First-principles data

crystal & system & theory & remark & absolute difference in E$_{vac}$ between the top and bottom surfaces [eV] \\
\hline
a free-standing (100) film of 8 cation layers cut from tetragonal (P42/nmc) Hf0.5Zr0.5O2 & indexed on a 3.6 × 3.6 × 5.2 Å cell, Hf and Zr in alternate planes, with 1 NH3 taken up on each face per 37 Å² cell & r2SCAN+rVV10 & not checked against measurements; it may have no barrier to the lower form; sensitive to the arrangement of H; only metastable & 0.00 \\